ordered Cu2Te0.5Se2.5 in Pmmn, point defect P_{Se} (next to 4 Cu), 1 in every 20 substituted by r²SCAN → substitutional energy 0.78 eV